## β-Si3N4, Hf interstitial migration, path: the lowest for long-range travel along one line, charge +2
HSE06 results
remark: the supercell may bias an open shell's anisotropy; not checked against measurements
lowest eigenvalue of the saddle-point elastic dipole tensor relative to the orientation-averaged ground state (positive for lattice expansion): -6.2 eV
second-largest eigenvalue of the migration dipole tensor P_sad − ⟨P_gs⟩, ground state averaged over its orientations, positive sign for dilation: -3.2 eV
largest eigenvalue of ΔP_ij = P_ij(saddle) − ⟨P_ij(ground state)⟩ averaged over orientations (positive for lattice expansion): 6.3 eV

## low-density amorphous InGaZnO4 (5.53 g/cm³), Ga atom (bonded to 5 O at 1.89 to 2.10 Å), sample 1, generated by quenching, no defect introduced
r²SCAN with semicore states results
remark: such values missed their lab check; a learned potential made the glass
C_Q(⁷¹Ga): 12.4 MHz

## gaseous Ru(CO)(NH3), name: ammine(carbonyl)ruthenium
ωB97M-V without VV10//ωB97X-D3(BJ) results
μ_tot: 7.44 D

## one Cr atom on free-standing graphene with a six-atom hole (one ring) whose 6 rim atoms each carry one F
rev-vdW-DF2 on r²SCAN+rVV10 geometries results
remark: the same calculation in r2SCAN+rVV10 missed its lab check
ΔE_TS for atom permeation, referenced to the gas-phase atom: -0.03 eV
energy relative to an adatom on the pristine sheet at the transition state for passing through: 0.38 eV

## decomposition of surface-bound SiClCH3 to CH3* and SiCl* on Ru/Si-terminated CsCl-type RuSi (110)
rev-vdW-DF2 results
remark: this method missed its lab check
barrier height from the adsorbed reactant to the transition state: 1.19 eV

## splitting of chemisorbed CHCHCC into adsorbed CHCCC and a hydrogen adatom on Al-terminated Al3Ta(110)
r²SCAN+rVV10//rev-vdW-DF2 results
remark: the same calculation in rev-vdW-DF2 missed its lab check; the surface itself rearranges
barrier height from the adsorbed reactant to the transition state: 2.11 eV

## 5-atom In cluster on a single sheet of h-BN, lowest-energy isomer identified, without surface reaction
rev-vdW-DF2 results
remark: the same calculation in r2SCAN+rVV10 missed its lab check
energy gain per atom on clustering of isolated adatoms (positive if clustering is favorable): 1.17 eV
detachment energy of one atom to an isolated adatom: 1.52 eV
mean adsorption energy per atom relative to free atoms (positive = exothermic): 1.46 eV
ΔE of fission into supported clusters of size 3 and 2: 2.08 eV

## third intermediate in the aqueous cleavage of the Si-N bond of Si(NH2)2-NH in the ring Si(NH2)2NH(SiH2NH) (a cluster model of silicon nitride) by water (helped by H3PO4), 3 further explicit waters, etchant at 1 mol/L, associative path; at this point: adduct
ωB97M-V/SMD//B3LYP-D4 results
Wiberg bond index of the Si–N bond to the leaving group: 0.42
IAO atomic charge at the Si centre: 1.76 e
IAO charge on the leaving N: -0.96 e
Si-O Wiberg bond order (new bond): 0.75

## ScAl3 (space group Pm-3m), free-standing 1.3 nm thick (110) film, 9 atomic planes thick, aluminum outermost on each side
PBEsol on rescaled r²SCAN geometries results
remark: this method missed its lab check on elements' work functions
Φ: 4.14 eV

## CCCC/Mo3Si(110) (Si-terminated)
optB88-vdW//rev-vdW-DF2 results
remark: the same calculation in rev-vdW-DF2 missed its lab check
energy of formation from CH4(g) and H2(g): 7.06 eV

## bare W(110) surface, HfCl4 adsorbed on a full inhibitor layer of N,N-dimethylaniline (bound by PhNMe2 → C8H10N* + ½ H2; 2.0 per nm²), lateral cell area: 1.48 nm²
r²SCAN+rVV10 results
remark: not checked against measurements
E_ads of the molecule (negative = bound): -1.16 eV

## the reaction HCOOH* + F* → HCOO* + HF* on Ru(0001)
r²SCAN+rVV10//rev-vdW-DF2 results
remark: not checked against measurements
ΔE of reaction with adsorbates at infinite separation: -0.28 eV

## AlSb, substitutional Ga impurity at the Al site, charge state q = 0
HSE06 results
nearest-neighbor Ga–Sb distance (4 Sb atoms): 2.66 Å
stretching force constant between gallium and each of its 4 nearest antimony atoms: 5.0 eV/Å²

## gas-phase bond fission of N2H yielding NH + N, parent molecule: diazenyl radical
ωB97M-V//ωB97X-D3(BJ) results
remark: not checked against measurements; the neutral has a lower form
BDE(0 K): 6.06 eV

## interstitial Mo inside the layer in free-standing monolayer MoS2 (2H) under 4% biaxial tension
rev-vdW-DF2 results
q at E_F = E_VBM + E_g/2: 0.00 e

## Rh (space group Fm-3m), In on Rh's site
PBEsol results
remark: this method missed its lab check
isotropic elastic dipole (positive for lattice expansion): 9.7 eV